DFT results

Lu2GeO5 (Pnnm, No. 58)
functional: DFT-HSE06
magnetic moment per atom: 0.00 Bohr magnetons per atom

Al9Ir2La (P6/mmm, No. 191), (11-20) slab
functional: DFT-r2SCAN
work function φ: 4.02 eV

GdIn6GaSe20 (P21)
functional: r2SCAN+rVV10
enthalpy of formation: -0.55 eV per atom

CrNbMo2O10 (Pmc21)
functional: r2SCAN+U
cell volume per atom: 17.0 Å³ per atom

RbZn2VMoO8 (R3), (11-20) surface
functional: DFT-r2SCAN
H2O adsorption energy at a metal or metalloid cation site: -1.30 eV
NH3 adsorption energy at a metal or metalloid cation site: -1.51 eV
adsorption energy difference (H2O minus NH3) at a metal or metalloid cation site: 0.21 eV

BaSiSe3 (Pnma, No. 62)
functional: DFT-r2SCAN
G: 21 GPa
modulus of elasticity in tension: 52 GPa

CuF3 (Fd-3m)
functional: r2SCAN+U
magnetic moment per atom: 0.00 Bohr magnetons per atom

Pd5TaTe (P4/mmm, No. 123), (001) slab
functional: DFT-r2SCAN
r2SCAN molecular adsorption energy of H2S: -0.16 eV

Ta2GeC (P63/mmc), (10-12) surface
functional: DFT-r2SCAN
E_surf: 2.28 J/m2

InNaGeO4 (Pnma, No. 62)
functional: DFT-r2SCAN
density: 5.12 g cm⁻³
formation energy with respect to competing phases: -18 meV/atom
atomization energy per atom: 4.60 eV per atom

Pt5Mg5BiAgLa12O36 (P-1, No. 2)
functional: HSEsol
enthalpy of formation: -2.57 eV per atom

Hf2PaO2N3 (Cmcm, No. 63), Al substitutional on Hf
functional: the study of a defect (r2SCAN, against HSE06's band edges)
ΔEf of the defect at midgap under optimal growth conditions for its formation: 2.86 eV

InAsO4 (C2/m)
functional: r2SCAN+rVV10
average electron effective mass: 0.28 m_0

KNa2Sb (Fm-3m)
functional: DFT-HSE06
calculated band gap: 1.52 eV
lab value: band gap 1.0 eV

Nb4Ga2In3Li3O8 (P3, No. 143)
functional: DFT-r2SCAN
density: 6.34 g cm⁻³
formation energy with respect to competing phases: 26 meV/atom
atomization energy per atom: 5.27 eV per atom
N(EF): 0.10 per eV per atom

Nb14Pt2N13 (P3m1, No. 156)
functional: DFT-r2SCAN
density: 9.27 g cm⁻³
formation energy with respect to competing phases: 103 meV/atom
atomization energy per atom: 6.82 eV per atom
N(EF): 0.23 per eV per atom